Compound; Symmetry; Case; Functional; Result
Ni₄Ru₃Al; Pmmm; -0.75% isotropic strain within the (001) plane; PBEsol; "mean density of states in a window of roughly ±0.2 eV centred on E_F 1.140 states/eV per atom; elastic strain energy 1.414 meV per atom; average in-plane stress (tensile positive) -2.546 GPa"
MnPt₆Ni; P4/mmm; -; PBEsol; "mean density of states in a window of roughly ±0.2 eV centred on E_F 1.262 states/eV per atom; DOS spin polarization near E_F 0.90 %; largest atomic spin magnetic moment 3.613 μB; magnetocrystalline anisotropy K per atom (K > 0 for an easy axis) -0.205 meV per atom; uniaxial magnetocrystalline anisotropy constant K_u (positive for easy axis) -2.310 MJ/m³; atomic orbital magnetic moment (most magnetic element) 0.040 μB"